Computed values

| formula | case | functional | remark | log10 of the net rate per site in s⁻¹, ignoring competing reactions (150 °C) | log10 of the net rate per site in s⁻¹, ignoring competing reactions (250 °C) | log10 of the net rate per site in s⁻¹, ignoring competing reactions (350 °C) |
|---|---|---|---|---|---|---|
| hydroxylated monoclinic HfO2(-111), with 2.3 terminal OH and 2.3 bridging OH per nm² | reaction O-[C3H9Si]* + HfCl4 → O-HfCl3* + [C3H9Si]Cl at a full inhibitor layer of (dimethylamino)trimethylsilane (bound by SiMe3(NMe2) + H* → SiC3H9* + C2H7N; 3.1 per nm²), less one molecule per cell,, 1.31 nm² cell, gas at 10 Pa | transition-state theory on optB88-vdW//r²SCAN+rVV10 | not checked against measurements; the reference layer relaxed to a lower form; with estimated vibrations | -3.4 | -0.3 | 1.9 |